Simulation summary

one Ar atom on free-standing monolayer 1H-MoSe2 with O in place of one Se of the upper face by r2SCAN+rVV10 (remark: r2SCAN+rVV10 missed its lab check on the few such cases measured; bonds of the sheet break open; new bonds form within the sheet; assumes that the spin changes freely) => barrier to pass through the sheet from its physisorption well on the upper side 8.66 eV